Formula & Case & Functional & Remark & Quadrupole coupling C_Q of ¹⁷O [MHz] \\
\hline
low-density amorphous InGaZnO$_{4}$ (5.24 g/cm³) & O atom (bonded to 1 Ga and 2 Zn; 3.98 Å from the defect) at an O vacancy (charge 0; the missing O was bonded to 2 In and 2 Zn; nearest metals In at 2.1 Å, In at 2.1 Å, Zn at 2.5 Å, Zn at 2.6 Å and Ga at 3.7 Å) & HSE06 on r²SCAN geometries & such values missed their lab check; a learned potential made the glass; includes a lasting rearrangement of the glass & 4.54 \\